{"compound": "WOCl4* + H* ⟶ WOCl3* + HCl* over the Si-terminated tetragonal-phase WSi2(112) slab precovered with 7.2 H atoms per nm²", "system": "1.24 nm² of surface per periodic cell", "method": "RPBE//rev-vdW-DF2", "remark": "the barrier may be too high, as the path starts above the reactants' lowest state; the layer rearranges into a higher form than its reference, and a lower one may exist; the clean surface's value is doubtful; the barrier may be too low, as DFT didn't follow the whole path; the clean surface was searched harder than the layer; DFT didn't follow the whole path; further bonds break past the saddle", "transition-state destabilisation relative to the clean surface, both energies referenced to the gas (positive = less stable) [eV]": 1.33}
{"compound": "uncovered (111) face of copper", "system": "Br atom (bonded to 3 Cu of the surface) of reacted SiH2Br2 (split into BrH2Si (on Cu) and Br (on Cu)), adsorbed at a surface density of 1.14 × 10¹⁴ per cm²", "method": "r²SCAN+rVV10", "remark": "other products may be lower", "shortest Br(adsorbate)–Cu(surface) bond length [Å]": 2.48, "d_max(Br–Cu_surf) [Å]": 2.53, "height along the surface normal, measured from the adsorbate-free slab's topmost heavy atom [Å]": 2.0}
{"compound": "HfO2(001) (monoclinic, clean surface)", "system": "ordered monolayer of the carboxylic acid C7H5F9O2 (R-COOH → RCOO* + H*, R = 1H,1H,2H,2H-perfluorohexyl, H* on a surface anion), 2.53 molecules per square nanometre, with 2 in the computational cell", "method": "rev-vdW-DF2", "remark": "not checked against measurements; the surface may rebuild to a lower form; includes a rearrangement of the surface", "reaction energy per molecule relative to the uncoated surface and gas-phase molecules (negative = favorable) [eV]": -3.09, "grafting energy per unit area from the vapour onto the ungrafted surface (negative = favourable) [eV/nm²]": -7.8}
{"compound": "amorphous In-Ga oxide (In:Ga = 2:1)", "system": "In atom (bonded to 6 O; 2.75 Å from the defect) at interstitial H (charge +1; as a hydroxyl; nearest metals In at 2.6 Å, In at 2.6 Å, In at 2.8 Å, Ga at 2.8 Å and Ga at 3.0 Å)", "method": "r2SCAN", "remark": "not checked against measurements; a learned potential made the glass; without the cell's charged background, about 0.2 eV higher per unit of positive charge; with the core hole its sign may differ", "initial-state In 1s core-level binding energy shift relative to the In average in the defect-free film [eV]": -0.12, "initial-state In 1s core-level binding energy shift relative to the same atom in the defect-free structure [eV]": 0.09}
{"compound": "uncovered (0001) face of ruthenium", "system": "N atom (bonded to C and W, and to Ru of the surface) of intact adsorbed W(NtBu)2(NMe2)2, adsorbed at a surface density of 0.63 × 10¹⁴ per cm²", "method": "r²SCAN on r²SCAN+rVV10 geometries", "remark": "partly dissociated, with a bond stretched by over 18%; at best metastable, as a reacted form is lower", "ground-state Bader charge of N [e]": -1.14, "Bader charge of N with the core hole (hole charge included) [e]": -1.14, "Bader electron gain ΔN of the adsorbate in response to core ionization (overestimates the transferred charge)": 0.86}
{"compound": "heavily tellurium-doped AlN (P63mc, 6.25% of the nitrogen replaced, 3.0×10²¹ dopant atoms/cm³)", "system": "periodic neutral impurities, r2SCAN lattice of the undoped host, spin-orbit coupling neglected", "method": "HSE06 on r²SCAN geometries", "remark": "not checked against measurements; the structure may be peculiar to so small a cell; the conduction band edge is ill-defined", "doping-induced energy shift of the lowest sublevel of the split minority-spin conduction band minimum [eV]": -0.899, "spectral weight carried by the lowest level split from the bottom of the conduction band, for minority spin [%]": 38, "minority-spin CB edge shift (doped − undoped), second-lowest split level [eV]": 0.585, "2nd-lowest Ec sublevel spectral weight (minority spin) [%]": 42}
{"compound": "SiO2(101) (α-cristobalite, 4.9 NH2/nm²)", "system": "band of the C-C stretch of CH3 bonded to C (mixed with the N-C stretch of CH3 bonded to N; the higher in wavenumber of 2 such; 2 modes per cell) at the reacting site after the step N-H* + Hf(NEtMe)4 → N-Hf(NEtMe)3* + HNEtMe, cell covering 1.6 square nanometres", "method": "r²SCAN+rVV10", "remark": "not checked against measurements; one of several forms of this termination; the product may have lower forms", "infrared band strength per cell for out-of-plane polarisation [km/mol]": 25}
{"compound": "hafnon (hafnium silicate)", "system": "Ni incorporated on the Hf sublattice, spin magnetic moments of 3 and 2 μB in charge states -1 and -2, respectively", "method": "DD-r²SCAN", "remark": "such values missed their lab check", "free-to-bound emission linewidth at 0 K (electron capture in charge state -1) [eV]": 0.57, "0 K emission peak width (FWHM) for capture of a VBM hole by the -2 charge state [eV]": 0.55}
{"compound": "amorphous Si30B8O72 (borosilicate glass, 4 B : 15 Si)", "system": "one HF molecule, at one cell's bottleneck, in a ring of 8 Si and 8 O atoms, centred 2.22 Å from the nearest atom of the undisturbed glass, closest contact H to O 1.70 Å", "method": "r²SCAN+rVV10", "remark": "not checked against measurements; the glass is a bond-switching model", "permeation activation energy EP (maximum along the most favorable pathway through the glass, measured from the free gas) [eV]": -0.03, "diffusion energy barrier ΔE_diff (top of the easiest pathway through the glass, with the lowest-energy site as zero) [eV]": 0.62, "zero-point contribution to the permeation barrier [eV]": 0.08}
{"compound": "Zr(NMe2)4 adsorbed on bare TiN(111), ending in Ti", "system": "coverage 0.68 per nm², intact", "method": "r²SCAN+rVV10", "remark": "the slab's magnetism is unchecked; the slab's magnetism is probably much exaggerated; at best metastable, as a reacted form is lower in r2SCAN+rVV10", "surface deformation energy [eV]": 0.13, "distortion energy of the adsorbate, E_dist,ads [eV]": 1.58, "interaction energy of the deformed adsorbate and surface [eV]": -5.24, "E_ads,nl (nonlocal dispersion part of the adsorption energy) [eV]": -1.18}
{"compound": "a-InZnO (In:Zn = 2:1)", "system": "In atom (bonded to 5 O; 3.09 Å from the defect) at an O vacancy holding one H (charge +1; as H on metal; the missing O was bonded to 3 In and 1 Zn; nearest metals In at 1.9 Å, In at 2.3 Å, In at 2.3 Å, Zn at 2.7 Å and In at 3.3 Å)", "method": "HSE06 on r²SCAN geometries", "remark": "such values missed their lab check, which had only other elements; a learned potential made the glass", "quadrupole coupling constant C_Q of ¹¹⁵In [MHz]": 176}
{"compound": "the reaction RhH(CO)4* → RhH(CO)3* + CO* on Rh(111)", "method": "harmonic transition-state theory on rev-vdW-DF2", "remark": "this method missed its lab check on barriers; a ligand is bound by another atom than usual; the barrier may be far too high, as the path may not begin at the reactant's lowest pose; it probably has a faster way to split", "common logarithm of the rate constant of the back reaction in s⁻¹ per site, at 300 °C and unit coverages": 0.5}
{"compound": "a-InZnO (In:Zn = 1:1)", "system": "O atom (bonded to 1 In and 2 Zn; 3.43 Å from the defect) at an O vacancy (charge +2; the missing O was bonded to 1 In and 3 Zn; nearest metals In at 1.9 Å, Zn at 2.2 Å, Zn at 2.6 Å, Zn at 3.0 Å and Zn at 3.3 Å)", "method": "r2SCAN", "remark": "not checked against measurements; a learned potential made the glass; includes a lasting rearrangement of the glass; without the cell's charged background, about 0.2 eV higher per unit of positive charge; with the core hole its sign may differ", "initial-state O 1s core-level binding energy shift relative to the O average in the defect-free film [eV]": -0.38, "initial-state O 1s core-level binding energy shift relative to the same atom in the defect-free structure [eV]": 0.09}
{"compound": "atomic F adsorbed on Si-terminated IrSi(011) (axes b < a < c) precovered with 5.1 F per nm²", "system": "1.57 nm² cell", "method": "RPBE//rev-vdW-DF2", "remark": "the same calculation in rev-vdW-DF2 missed its lab check on clean surfaces; the surface itself rearranges; the layer rearranges into a higher form than its reference, and a lower one may exist; an adsorbed state may be short-lived", "ΔE_ads (negative for stable adsorption) [eV]": -3.57, "adsorption energy difference from the bare surface (positive if weaker) [eV]": 1.53}
{"compound": "bare Mo(110)", "system": "Cr atom (bonded to 6 C) of intact adsorbed Cr(CO)6, coverage 0.89 per nm²", "method": "r²SCAN ΔSCF on r²SCAN+rVV10 geometries", "remark": "not checked against measurements; less sure for a transition metal in a compound", "XPS chemical shift of Cr 2p3/2 vs. Cr bonded to 6 C in Cr(CO)6(g) (adsorbate-free surface work function added) [eV]": -2.71, "Cr 2p3/2 binding-energy shift excluding final-state relaxation, with the pre-adsorption surface work function added (reference: Cr bonded to 6 C in gas-phase Cr(CO)6) [eV]": -0.01, "final-state (FS) term of the Cr 2p3/2 CLS (ref. Cr bound to 6 C in Cr(CO)6 gas, adsorbate-free surface WF added) [eV]": -2.70}
{"compound": "bixbyite indium oxide", "system": "Co incorporated on the In sublattice, 6-coordinate In site, mean In–O bond length 2.18 Å, spin-only moments 4 μB (charge 0) and 3 μB (charge -1)", "method": "HISS", "configuration coordinate displacement ΔQ for the 0/-1 transition [amu^½ Å]": 1.67, "largest single-atom relaxation between charge states 0 and -1 [Å]": 0.18}
{"compound": "a-InGaZnO (In:Ga:Zn = 5:1:3)", "system": "H atom (neighbours In at 1.79 Å (which has 4 O), In at 2.08 Å (5 O); nearest O at 2.77 and 2.84 Å) at an O vacancy holding two H (charge +2; as one H on metal and a hydroxyl; the missing O was bonded to 2 In, 1 Ga and 1 Zn; nearest metals In at 2.2 Å, Zn at 2.2 Å, In at 2.3 Å, Ga at 2.3 Å and In at 3.4 Å)", "method": "LAK on r²SCAN geometries", "remark": "such values missed their lab check, which had only other elements; a learned potential made the glass", "²H quadrupolar coupling constant (C_Q) [MHz]": 0.064, "asymmetry parameter η of the electric field gradient tensor": 0.11}
{"compound": "a-GaZnO (Ga:Zn = 5:1)", "system": "O atom (bonded to 2 Ga and 1 Zn; 3.24 Å from the defect) at interstitial H (charge -1; as H on metal; nearest metals Ga at 1.5 Å, Ga at 2.7 Å, Ga at 2.8 Å, Ga at 3.2 Å and Zn at 3.4 Å)", "method": "r2SCAN", "remark": "not checked against measurements; a learned potential made the glass; usually not the lowest form at this charge; without the cell's charged background, about 0.2 eV higher per unit of positive charge; with the core hole its sign may differ", "initial-state O 1s core-level binding energy shift relative to the O average in the defect-free film [eV]": -0.28, "initial-state O 1s core-level binding energy shift relative to the same atom in the defect-free structure [eV]": -0.09}
{"compound": "Ir", "space_group": "Fm-3m", "system": "step along [001] on the (110) surface, unreconstructed, one layer high, from the vicinal (430) surface with terraces 9.5 Å wide, mean over the Ir atoms with 7 neighbours within 3.25 Å", "method": "PBEsol", "z − z_bulk (z along the outward normal of the vicinal surface) [Å]": -0.14, "average bond length change relative to bulk [%]": -2.6, "occupied d-band center relative to the Fermi level [eV]": -3.00}
{"compound": "uncovered (110) face of tungsten", "system": "band of the antisymmetric W-C stretch of C bonded to O, Ru and three W (one mode per cell) at the reacting site after the step Ru(dmbd)(CO)3 → Ru(dmbd)(CO)2* + CO* (dmbd = 2,3-dimethylbutadiene), cell covering 1.1 square nanometres", "method": "rev-vdW-DF2", "remark": "the product may have lower forms", "average interatomic distance in the bonds that stretch [Å]": 2.147}
{"compound": "Co diffusion along the coincidence interface of Cu(111) with C-terminated 3C-SiC(-1-1-1)", "system": "matched at 13:9 surface cells, rotated by 13.9°, SiC strained by -1.4% and -1.4%", "method": "r2SCAN", "remark": "this method missed its lab check; an idealized interface", "solute segregation energy from the preferred site in bulk copper (negative for binding) [eV]": -0.21}
{"compound": "gas-phase conversion of RuOF4 to RuO(HCOO)F3 via protonolysis by HCOOH with release of HF", "method": "PBE0-D3(BJ)//ωB97X-D3(BJ)", "remark": "the same calculation in ωB97M-V missed its lab check on transition metals' reaction enthalpies", "molar reaction enthalpy ΔrH at T = 298 K [kJ/mol]": -17.0}
{"compound": "bare Pnma-NiSi(010) (shortest cell edge along b)", "system": "C atom (bonded to H, 2 C and Ru, and to Ni of the surface) of intact adsorbed Ru(EtCp)2, adsorbed at a surface density of 0.44 × 10¹⁴ per cm²", "method": "PBEsol ΔSCF on r²SCAN+rVV10 geometries", "remark": "its lab check passed, but had no case like this; the thin slab distorts; the surface is metastable, as it has a lower form; partly dissociated, with a bond stretched by over 18%", "EB(C 1s) (EF = 0, calibrated to one experimental line) [eV]": 284.73}
{"compound": "tantalum carbide", "space_group": "No. 225", "system": "dissolved Ga, Δμi ≤ 0 and vacancy E_f ≥ 0 as the only bounds on the rich limits, no limits from other compounds", "method": "r2SCAN", "remark": "this method missed its lab check", "activation energy for C-vacancy-mediated diffusion at equilibrium under Ta-rich conditions, referenced to the most stable site [eV]": 4.39, "C-rich equilibrium activation enthalpy of diffusion via V_C, with its most stable site as the zero of energy [eV]": 6.28}
{"compound": "initially bare Nb(110), after adsorbing 13.0 N per nm²", "system": "reaction NH3(g) → N(surface) + 3/2 H2(g), 0.92 nm² cell", "method": "rev-vdW-DF2//r²SCAN+rVV10", "remark": "r2SCAN+rVV10 missed its lab check; a rebuilt layer, which a real surface needn't reach", "average ΔE of reaction over the coverage range from zero to the present coverage [eV]": -1.78}
{"compound": "beta-gallium oxide", "space_group": "No. 12", "system": "defect pair of an O monovacancy and Ca incorporated on the Ga sublattice, CN(Ga site) = 4 O at 1.84 Å on average, CN(O site) = 3 Ga at 1.91 Å on average, total moment 1 μ_B in the +2 charge state and 0 μ_B in the +1 charge state, using the metastable structure of the +1 charge state", "method": "r²SCAN + one-dimensional multiphonon theory with HSE06 coupling", "remark": "one charge would lose its carrier to a band; other routes probably dominate; such values missed their lab check badly, and real capture can be far faster", "electron-capture cross section of the +2 charge state at 300 K, direct multiphonon process [cm²]": 6.8e-23}
{"compound": "5-coordinated surface site of GaF3 (01-12)", "system": "ligand transfer F* + Ga(NMe2)3 → NMe2* + GaF(NMe2)2, which hands NMe2 to a top Ga atom (originally bonded to 5 F), simulation cell with a 2.01 nm² cross-section parallel to the surface", "method": "RPBE//r²SCAN+rVV10", "remark": "r2SCAN+rVV10 missed its lab check on barriers; a higher saddle may lie on the way; a lower path may exist; other bonds change too; the saddle may be that of another motion", "overall energy barrier, desorption included (largest energy rise from any state to any later state) [eV]": 0.73}
{"compound": "amorphous Ga-Zn oxide (Ga:Zn = 1:1)", "system": "Zn atom (with a share of the trapped electrons; neighbours O at 1.95, 2.04 and 2.34 Å; nearest metal Ga at 2.41 Å; 2.73 Å from the defect) at interstitial H (charge -1; as a hydroxyl; nearest metals Zn at 2.2 Å, Ga at 2.5 Å, Zn at 2.5 Å, Zn at 2.7 Å and Ga at 3.0 Å)", "method": "HSE06 on r²SCAN geometries", "remark": "such values missed their lab check; a learned potential made the glass; metals trap two of the electrons; the sign means little, as η is near 1", "⁶⁷Zn quadrupole coupling constant (C_Q) [MHz]": 27.5, "asymmetry parameter η of the electric field gradient tensor": 0.98}
{"compound": "perovskite SrZrO3 with 1 Ga for Zr and 1 interstitial H in 8 formula units", "system": "lowest arrangement found, stress-free, space group P1, pseudocubic axes a ≤ b ≤ c", "method": "PBEsol", "remark": "the same calculation in PBEsol on the r2SCAN+rVV10 structure missed its lab check", "ion-clamped dielectric constant in the a direction": 4.61, "high-frequency relative permittivity ε∞ in the b direction": 4.60, "high-frequency relative permittivity parallel to the c axis": 4.54}
{"compound": "GaAl3P4", "space_group": "No. 215", "system": "Ni incorporated on the Ga sublattice, ordered alloy", "method": "r²SCAN with HSE06 band edges", "remark": "this method missed its lab check on levels", "E_ZPL (electron capture, initial charge 0) [eV]": 1.24, "lattice relaxation energy for electron capture by the 0 charge state [eV]": 0.20, "average phonon energy for electron capture in charge state 0 [meV]": 40, "lower bound on the HR factor for electron capture at charge 0": 5.0, "classical electron capture barrier ΔEb (initial charge 0) [eV]": 1.36, "free-to-bound emission linewidth at 300 K (electron capture in charge state 0) [eV]": 0.26}
{"compound": "Zn/Zr co-substituted wurtzite AlN with cation-site fractions of 16.7% Zn and 16.7% Zr", "system": "-3% biaxially strained (0001) film, disorder represented by a single Al32Zn8Zr8N48 SQS, concerted polarization flip through the flat-layered hexagonal structure", "method": "r²SCAN+rVV10", "remark": "not checked against measurements", "polarization switching barrier [meV per formula unit]": 509.5, "E_reversed − E_initial (dopants fixed in place) [meV per formula unit]": -7.5, "half of the polarisation reversal 2P_s along the c-axis [μC/cm2]": 135.9}
{"compound": "hydroxylated α-Al2O3(0001), with 15.3 bridging OH per nm²", "system": "surface O atom (bonded to 2 Al, and to Ta of the adsorbate; accepting an H bond from O; level with the adsorbate-free surface's top heavy atom) beside the adsorbed product of the step O-H* + Ta(NtBu)(NEt2)3 → O-Ta(NtBu)(NEt2)2* + HNEt2, coverage 0.73 per nm²", "method": "HSE06 ΔSCF on r²SCAN+rVV10 geometries", "remark": "its lab check passed, but had no case like this; the product may have lower forms", "BE(O 1s) relative to E_vac of the surface prior to adsorption (single-line experimental calibration) [eV]": 533.57, "EB(O 1s) − EB(substrate O 1s) [eV]": -0.58}